DFT results

Q: What does r2SCAN + T-matrix and Boltzmann transport give for a Ca substitutional on C in 4H-SiC in P6₃mc, no. 186 (4H polytype, Ca on the hexagonal C site and relaxed off it, q = +3, 1 unpaired electron, carrier scattering excluded, 1e20 defects/cm³, averaged over directions) (remark: this method missed its lab check on dopants that give free carriers; leaves out scattering by the defect's spin or reorientation; may not be converged in the phonon mesh; rough, as its electronic state depends on the k-points)?
A: The lattice thermal conductivity at 300 K (with only the defect's mass change) is 298 W/(m K).